First-principles data

Compound & Space group & Case & Theory & Remark & Average lattice thermal conductivity of the isotopically pure crystal at 300 K (BTE, r2SCAN+U) [W m-1 K-1] \\
\hline
La2Cu2O5 & C2/c & temperature: 300 & r2SCAN+U & without scattering by spins & 1.85 \\
Mg3NiO4 & Pm-3m & - & r2SCAN+U & without scattering by spins & 40.23 \\